DFT results

With HSE12s, we obtain for rhombohedral Hf5C4O (space group R-3m) a computed band gap of 0.00 eV.
Calculations on MgRh4Al3 (space group I41/amd) with PET-MAD-S 1.6 (machine-learned potential) yield a formation energy of -1.05 eV per atom.
Calculations on Sr2LaTaO6 (space group R-3) (on the lattice of Ba2LaTaO6) with MACE-MPA-0 (machine-learned potential) yield a bulk modulus of 89 GPa.
With DFT (PBEsol), we obtain for orthorhombic OsP4 (space group C2221) a lowest optical phonon at the zone centre (negative if imaginary) of 128.7 cm⁻¹.
With rev-vdW-DF2, we obtain for SnHfMoS6 (space group P3m1) (at 2 GPa) a volume of 20.1 Å³ per atom.
Calculations on monoclinic HfZrTiVS8 (space group P2/m) with rev-vdW-DF2 yield a density of states within about 0.4 eV of the Fermi level of 0.343 states/eV per atom, a spin polarisation near the Fermi level of 59.03 % and a largest spin moment on one atom of 1.031 μB.
With rSCAN, we obtain for tetragonal FeNi9Zn2 (space group P4/mmm) (remark: doubtful: it includes the strain energy of another functional's geometry) a formation energy of -0.12 eV per atom.
Calculations on tetragonal Na2O (space group P42/mnm) with GW (G0W0 from r2SCAN) yield a computed band gap of 2.57 eV.
With DFT (PBEsol), we obtain for rhombohedral CuGaSi2O6 (space group R3) an elastic constant C33 of 296.6 GPa, an elastic constant C44 of 11.35 GPa and a Poisson's ratio (Hill average) of 0.380.
With r2SCAN meta-GGA, we obtain for trigonal ordered Cs1.5Rb0.5KSb (space group P3m1) an electron effective mass of 0.19 electron masses.
With DFT (PBEsol), we obtain for tetragonal AgBi3As2Te2 (space group P-4m2) a formation energy of 0.15 eV per atom.
With MACE-MPA-0 (machine-learned potential), we obtain for D019 WIr3 (+0.8% isotropic strain within the (11-20) plane) an energy relative to the unstrained cell of 4.804 meV/atom and a mean in-plane stress, positive in tension of 6.467 GPa.